DFT results

Task: estimate the r2SCAN+rVV10 result for vacancy-compensated Gd-doped Pca2₁ HfO2, Gd on 6.25% of cation sites and vacancies on 1.56% of O sites (in-plane lattice fixed to the polar phase's (111) plane at +1% biaxial strain, most stable orientation of this phase, one Hf30Gd2O63 special quasirandom structure) (remark: not checked against measurements).
Answer: energy relative to the polar Pca21 film 0.0 meV per formula unit

Q: What does r2SCAN meta-GGA give for the tetragonal polymorph of Hf0.5Zr0.5O2 (P42/nmc) (in-plane lattice fixed to the polar phase's (011) plane at -1% biaxial strain, most stable orientation of this phase, one Hf16Zr16O64 special quasirandom structure) (remark: the same calculation in r2SCAN+rVV10 missed its lab check)?
A: The energy relative to the polar Pca21 film is 52.8 meV per formula unit.